Calculated properties

m-ZrO<sub>2</sub> (100) slab in vacuum (P21/c, 6 cation layers), surface loading of 1 H<sub>2</sub>O for every 28 Å² of each face / r²SCAN+rVV10 (remark: not checked against measurements; sensitive to the arrangement of H) / magnitude of the difference between its faces' vacuum levels: 0.00 eV / change in ionisation energy from the bare film (from the bulk band edge, mean of both faces): -0.87 eV
m-HfO<sub>2</sub> (010) slab in vacuum (P21/c, 6 cation layers), surface loading of 2 HF for every 26 Å² of each face / HSE06 on r²SCAN+rVV10 geometries (remark: not checked against measurements; sensitive to the arrangement of H) / magnitude of the difference between its faces' vacuum levels: 0.00 eV / change in ionisation energy from the bare film (from the bulk band edge, mean of both faces): -0.68 eV
m-Hf<sub>0.5</sub>Zr<sub>0.5</sub>O<sub>2</sub> (001) slab in vacuum (P21/c, 2 cation layers), 2 H<sub>2</sub>O adsorbed on each side of the slab per 27 Å² cell, alternating Hf and Zr cation planes / PBEsol on r²SCAN+rVV10 geometries (remark: not checked against measurements; sensitive to the arrangement of H) / magnitude of the difference between its faces' vacuum levels: 0.22 eV